| compound | space group | case | functional | result |
|---|---|---|---|---|
| monoclinic BSH | P2$_1$/m, monoclinic | at the lattice parameters of BSF | evGW+BSE | binding energy of the lowest direct exciton 1.399 eV; refractive index at 589 nm with excitons 1.807 |
| trigonal Y$_3$GeTe$_2$ | P$\bar{3}$m1, trigonal | - | r2SCAN meta-GGA | resistivity times mean free path, ρλ (along c) 24.86 10⁻¹⁶ Ω m² |